DFT results

SrZn2AlSi in Imm2 by r²SCAN+rVV10 → average volume per atom 19 Å3/atom
La2Ni8SiGe in Immm by HSE06 hybrid DFT → average volume per atom 14 Å3/atom